Simulation summary

SrPbZrTiO6 [I-4]
functional: SevenNet-l3i5 (machine-learned potential)
lowest optical phonon at the zone centre (negative if imaginary): -55.47 cm⁻¹

NbAsI [Cm, no. 8], uniaxial strain ε = -4.5% along [100]
functional: GGA-PBE
density of states within about 0.2 eV of the Fermi level: 0.606 states/eV per atom
energy relative to the unstrained cell: 2.659 meV/atom
uniaxial stress, positive in tension: 0.039 GPa

PtNi2PdGe2Si2 [Pm]
functional: PET-OMat-S (machine-learned potential)
energy of formation: -0.42 eV/atom

Ga2AlB3P6 [Amm2]
functional: PBE+D3(BJ)
mean electron mass: 0.22 m_e

CaZnZr2O6 [P4/mmm, no. 123]
functional: GGA-PBEsol
remark: doubtful
density of states within about 0.2 eV of the Fermi level: 0.075 states/eV per atom

KGaSe2 [I-42d, no. 122]
functional: r²SCAN
mean electron mass: 0.31 m_e

NbTi2C2Si [P-6m2, no. 187]
functional: GGA-PBE
volume: 12.4 Å³/atom

Ga2PAs [P3m1]
functional: GGA-PBEsol
computed smallest direct gap: 0.823 eV
lab value: GaP0.5As0.5 (alloy, F-43m): smallest direct gap = 2.04 eV (polycrystal, 1e+17 carriers per cm³, 300 K, electroreflectance)